r2SCAN+rVV10//rev-vdW-DF2 predicts that SiH3SiH(ads) → SiH3(ads) + SiH(ads) on IrSi(011) with Si termination, axes b < a < c (remark: not checked against measurements) has a ΔrE for separately adsorbed species of -1.10 eV. r2SCAN with HSE06 band edges predicts that Mo_Ga in alpha-gallium mononitride has a zero-phonon line (ZPL) for electron capture at q = +2 of 1.81 eV, an E_rel (e⁻ capture at q = +2) of 0.51 eV, a mean phonon energy of the q → q − 1 electron-capture transition with q = +2 of 79 meV, a lower limit of the Huang-Rhys parameter for electron capture at q = +2 of 6.5, a classical barrier for nonradiative electron capture in the +2 charge state of 0.82 eV and an emission bandwidth at room temperature for electron capture by a center of charge +2 of 0.50 eV. HSE06 on r2SCAN geometries predicts that an O atom (bonded to 2 Ga and 1 Zn; 2.46 Å from the defect) at an O vacancy holding one H (charge -1; as H on metal; the missing O was bonded to 2 In and 1 Ga; nearest metals In at 1.4 Å, In at 2.1 Å, Ga at 2.7 Å, Ga at 3.2 Å and Zn at 3.2 Å) in low-density a-InGaZnO4 model with ρ = 5.53 g·cm⁻³ (remark: such values missed their lab check; a learned potential made the glass; it may ionize in a larger cell; metals trap two of the electrons, and in HSE06 such forms are almost never as stable as charge +1) has a NQCC C_Q for ¹⁷O of -4.17 MHz. r2SCAN predicts that an O atom (bonded to 2 In and 1 Zn; to 3 In and 1 Zn without the defect; 2.79 Å from the defect) at an O vacancy (charge 0; the missing O was bonded to 1 In, 2 Ga and 1 Zn; nearest metals Ga at 1.5 Å, In at 1.9 Å, Zn at 2.0 Å, Ga at 2.4 Å and In at 3.2 Å) in amorphous In-Ga-Zn-O (In:Ga:Zn = 2:1:3) (remark: not checked against measurements; a learned potential made the glass; with the core hole its sign may differ) has a ΔEB(O 1s, initial state) with respect to the pristine-film O average of 0.18 eV and an initial-state O 1s core-level binding energy shift relative to the same atom in the defect-free structure of -0.01 eV. B2GP-PLYP-D3(BJ)//ωB97X-D3(BJ) gives the gas-phase dissociative electron attachment e⁻ + Ru(allyl)2(cod) → Ru(allyl)2⁻ + cod (cod: 1,5-cyclooctadiene) (remark: not checked against measurements) a thermochemical onset at 0 K of 1.67 eV. RPBE//r2SCAN+rVV10 gives the reaction Ga(acnac)* + 2 F* → Ga vacancy + GaF2(acnac)(g) (acnac = 4-iminopent-2-en-2-olate) at a top Ga atom (originally bonded to 3 F and 2 O) on fluorinated β-phase Ga2O3(010) with 11.6 F per square nanometre (in-plane supercell area: 1.37 nm2) (remark: not checked against measurements; the surface is metastable, as it has a lower form) an energy required for desorption of the etch product of 1.72 eV. r2SCAN gives a Ga atom (bonded to 4 O; 3.73 Å from the defect) at an O vacancy (charge +2; the missing O was bonded to 4 In; nearest metals In at 2.1 Å, In at 2.2 Å, In at 2.5 Å, In at 2.7 Å and Ga at 3.7 Å) in amorphous In-Ga oxide (In:Ga = 1:1) (remark: such values missed their lab check; a learned potential made the glass) a quadrupole interaction constant C_Q of the ⁷¹Ga nucleus of -6.9 MHz and an asymmetry parameter of the nuclear quadrupole interaction of 0.13. r2SCAN predicts that Cl_i in cubic molybdenum (Mo) (Im-3m, no. 229) (remark: not checked against measurements; may not be converged with the cell's size) has a defect formation energy relative to the lowest-energy Cl site of 2.88 eV.